Computed values

Within r²SCAN, the (10-10) surface of Li6AgCd2 intermetallic (#166) is found to have a γ_surf of 0.67 J/m2.
Within r²SCAN, the (110) surface of magnesium boron nitride (Mg3BN3) (#123) is found to have a γ_surf of 0.82 J/m2.
Within r²SCAN, the (21-30) surface of Y10NiAl3 intermetallic (#194) is found to have a γ_surf of 1.15 J/m2.
Within r²SCAN, the (11-1) surface of CoTeO4 (#14) is found to have a γ_surf of 0.78 J/m2.